1. Ba16CS32Sn7 (P1): r²SCAN+rVV10 (remark: or more) hole mass in the heaviest direction 50 mₑ
2. Ca3Al2O6 (I4/mmm): a calculation of effective masses (r²SCAN on HSE06's structure, without spin-orbit coupling) (remark: or more) hole mass in the heaviest direction 50 mₑ